Calculated properties

formula & space group & functional & remark & formation energy from the elements [eV atom⁻¹] \\
\hline
CdMnTe$_{2}$ & P3m1 & GGA-PBE & not the ground state & -0.25 \\